{"compound": "wolframite-type InVO4 (001)", "space_group": "P2/c, #13", "system": "9.8 Å slab", "method": "N12", "remark": "doubtful: it includes the strain energy of another functional's geometry", "surface energy [J/m2]": 0.80}